Computed values

PBE with spin-orbit coupling, by independent particles and with the shift to HSE06's gap, where absorption reaches 1 per μm run on ThIrSb (F-43m), gap: HSE06, wavelength: 589, thickness: 500 finished: photon energy at which absorption reaches 1 per μm with spin-orbit coupling = 0.99 eV